Simulation summary

HfTiVTe6 (space group P3m1), on the lattice of HfZrVTe6 by LDA => net spin moment 0.12 μB per atom
SnSi2Ge3 (space group I-4m2), +3% equibiaxial strain in (001), other strain components zero by GFN1-xTB (tight binding) => total energy per atom referenced to zero strain 20.39 meV atom⁻¹, average in-plane stress (tensile positive) 4.070 GPa
CoWP (space group Pnma), +2% strain applied along the [010] axis by PBEsol => longest Co bond length in the first coordination shell 2.336 Å, ⟨ε⊥⟩ -0.604 %
ZrAl3 (space group I4/mmm), fixed TiAl3 cell by PBE => density of electronic states g(E) within roughly 0.2 eV on either side of the Fermi level 0.338 states/eV per atom, ⟨vF⟩ 5.835 10⁵ m/s